HfPt₆Sn [#123] by r²SCAN (remark: metallic, and in good metals electrons carry most of the heat) => B/G ratio 2.81, compressional wave velocity 4.25 km s⁻¹, shear sound velocity 2.09 km s⁻¹, Debye-averaged speed of sound 2.35 km s⁻¹, θ_D 276 K, minimum lattice thermal conductivity 0.73 W m⁻¹ K⁻¹
YSc2CBi [P4/mmm] by r²SCAN => average interband contribution to Im(ε) in the 800–2500 nm range 18
Fe₂Ni₅Pt₄ [#12] by r²SCAN (remark: metallic, and in good metals electrons carry most of the heat) => B/G ratio 2.70, compressional wave velocity 4.86 km s⁻¹, shear sound velocity 2.42 km s⁻¹, Debye-averaged speed of sound 2.72 km s⁻¹, θ_D 346 K, minimum lattice thermal conductivity 0.99 W m⁻¹ K⁻¹
CrF₆V [#148] by HSE => max abs(m) in Cr atomic spheres 2.45 Bohr magnetons, max abs(m) in V atomic spheres 1.56 Bohr magnetons
AlNi₈Y₃ [#160] by r²SCAN => per-atom electron population of the occupied Y(4d) states 2.4, barycentre of the filled part of the Y 4d band referenced to the Fermi energy -2.72 eV, per-atom electron population of the occupied Ni(3d) states 8.9, barycentre of the filled part of the Ni 3d band referenced to the Fermi energy -1.94 eV, per-atom electron population of the occupied Al(3p) states 2.3, barycentre of the filled part of the Al 3p band referenced to the Fermi energy -3.51 eV
Ga₈MgZn₂ [#12] by r²SCAN => resistivity–mean free path product along the worst axis 9.26 ×10⁻¹⁶ Ω m²
SrLa2Ir [R3m] by r²SCAN => density of states at the Fermi energy including spin-orbit interaction 0.80 per eV per atom
In₃Y₂ [#64] by r²SCAN => real part of the dielectric function at 633 nm 1.2, imaginary relative permittivity (2nk) at 633 nm 16